First-principles data

- monoclinic TiRhSn in Cm: DFT-r2SCAN first-neighbor distance r(Ti–Rh) 2.57 angstrom, first-neighbor distance r(Rh–Sn) 2.63 angstrom
- Sc6Mg5Sn in Cmmm: DFT-r2SCAN first-neighbor distance r(Sc–Mg) 3.04 angstrom, first-neighbor distance r(Sc–Sn) 3.09 angstrom
- tetragonal SrRhBi2 in P4/nmm: r2SCAN+rVV10 first-neighbor distance r(Rh–Bi) 2.71 angstrom, Bi–Bi nearest-neighbor distance 3.24 angstrom, first-neighbor distance r(Sr–Bi) 3.44 angstrom
- Sc3Ru2PdGa3 in P-62m: DFT-r2SCAN first-neighbor distance r(Pd–Ga) 2.61 angstrom, first-neighbor distance r(Ru–Ga) 2.62 angstrom, first-neighbor distance r(Sc–Ru) 2.77 angstrom
- PbV4Se8 in C2/m: DFT-r2SCAN first-neighbor distance r(V–Se) 2.46 angstrom, first-neighbor distance r(Pb–Se) 3.02 angstrom
- cubic Ba4As2Se in Fd-3m: r2SCAN+rVV10 first-neighbor distance r(Ba–Se) 3.22 angstrom, first-neighbor distance r(Ba–As) 3.26 angstrom
- monoclinic BaCeCuS4 in P21/m: DFT-r2SCAN first-neighbor distance r(Cu–S) 2.25 angstrom, first-neighbor distance r(Ce–S) 2.72 angstrom, first-neighbor distance r(Ba–S) 3.12 angstrom
- monoclinic MgNb5Rh6 in P2/m: DFT-r2SCAN first-neighbor distance r(Mg–Rh) 2.67 angstrom, first-neighbor distance r(Nb–Rh) 2.67 angstrom
- tetragonal Na2TiSi4O11·2H2O in P4212: DFT-r2SCAN first-neighbor distance r(H–O) 0.98 angstrom, first-neighbor distance r(Si–O) 1.59 angstrom, first-neighbor distance r(Ti–O) 1.72 angstrom, first-neighbor distance r(Na–O) 2.37 angstrom
- tetragonal Ca2PdZn3Ge4 in P-4m2: DFT-r2SCAN first-neighbor distance r(Zn–Ge) 2.43 angstrom, first-neighbor distance r(Pd–Ge) 2.54 angstrom, first-neighbor distance r(Ca–Ge) 3.20 angstrom
- hexagonal Y6RuBi2 in P-62m: r2SCAN+rVV10 first-neighbor distance r(Y–Ru) 2.87 angstrom, first-neighbor distance r(Y–Bi) 3.26 angstrom
- tetragonal La2ZrIr4Ga3 in P-4m2: DFT-r2SCAN first-neighbor distance r(Ir–Ga) 2.49 angstrom, first-neighbor distance r(Zr–Ir) 2.66 angstrom, first-neighbor distance r(La–Ga) 3.24 angstrom